Simulation summary

When MnBAsO in Pmc2_1 (at 12 GPa) is calculated with DFT-HSE06, the magnetization M is 0.02 Bohr magnetons per atom.
We ran DFT-PBEsol on Pd2PtNi9 in P4/mmm and found that its magnetization M is 0.59 Bohr magnetons per atom.
When CrPd2Zn6 in C2/m (on the lattice of CrPd2Au6) is calculated with DFT-PBEsol, the magnetization M is 0.44 Bohr magnetons per atom.
We ran PBEsol+SOC on PdNi in Cmcm (spins alternating (001) planes) and found that its magnetization M is 0.00 Bohr magnetons per atom.
When LiFeHfSnO6 in R3 (on the lattice of LiFeHfTiO6) is calculated with DFT-r2SCAN, the magnetization M is 0.50 Bohr magnetons per atom.
When NaSmSe2 in R-3m is calculated with DFT-r2SCAN, the magnetization M is 1.25 Bohr magnetons per atom.
We ran LDA (VWN) on B19 TiAu martensite (+1.5% uniaxial strain along [010], other dimensions held) and found that its magnetization M is 0.26 Bohr magnetons per atom.
We ran DFT-PBEsol on Cs2NaFeI6 in P-3m1 and found that its magnetization M is 0.45 Bohr magnetons per atom.
We ran DFT-PBEsol on HfFe2O in Cmmm (spins up-up-down) and found that its magnetization M is 0.41 Bohr magnetons per atom.
When NaCrHfTe4 in Cm (spins alternating (010) planes) is calculated with DFT-r2SCAN, the magnetization M is 0.00 Bohr magnetons per atom.
We ran DFT (LDA) on Co3Pt2 in P-3m1 (on the lattice of Co3Ni2) and found that its magnetization M is 0.00 Bohr magnetons per atom.
We ran DFT-HSE06 on CoAg in R-3m (at 4 GPa) and found that its magnetization M is 1.01 Bohr magnetons per atom.